{"formula": "wurtzite GaN", "sg": "P63mc", "case": "Co on Ga's site, charge +1, spin 5/2, about C3v symmetry, nucleus: Ga with 4 N at 1.94 to 1.99 Å, 3.2 Å from the atom with the most spin, mean of 3 alike", "xc": "r2SCAN on HSE06 geometries", "remark": "the isotropic part lacks core polarization; in a test radical the isotropic part was over 25% off the all-electron value", "isotropic hyperfine parameter a(⁶⁹Ga) [MHz]": -1.57, "axial hyperfine coupling constant b of ⁶⁹Ga (with A∥ = a + 2b) [MHz]": 1.60}